First-principles data

* Ca3Pd7Ge4 (space group C2/m): DFT (r2SCAN) CIE L* 79, CIELAB a* -1, b* (CIELAB color) 5, CIELAB chroma 5
* Li2Cu2PuSe4 (space group C2/m): DFT (r2SCAN) Cu 3d PDOS at E<sub>F</sub> (states/eV/Cu atom) 0.097, Pu 6d PDOS at E<sub>F</sub> (states/eV/Pu atom) 0.026, Pu 5f PDOS at E<sub>F</sub> (states/eV/Pu atom) 2.12, Se 4p PDOS at E<sub>F</sub> (states/eV/Se atom) 0.098
* In<sub>4</sub>Se<sub>3</sub>S (space group Pmn2<sub>1</sub>, No. 31): r2SCAN+rVV10 n(In 5s) per atom summed over filled states 1.4, mean energy of the filled indium 5s states measured from the valence band edge -3.84 eV, n(In 5p) per atom summed over filled states 1.3, n(Se 4p) per atom summed over filled states 4.5, mean energy of the filled selenium 4p states measured from the valence band edge -2.49 eV, n(S 3p) per atom summed over filled states 4.7
* In<sub>2</sub>IrLa<sub>6</sub> (space group P-62m, No. 189): DFT (r2SCAN) site-resolved magnetic moment (In) -0.06 μ_B